First-principles data

formula  system  theory  Ta self-force constant along the softest principal axis [eV/Å²]  on-site IFC of Ta (intermediate axis) [eV/Å²]  on-site IFC of Ta (stiffest axis) [eV/Å²]
AlN  interstitial Ta atom (Ta_i), in the q = +5 charge state  GGA-PBEsol  33.6  33.6  38.0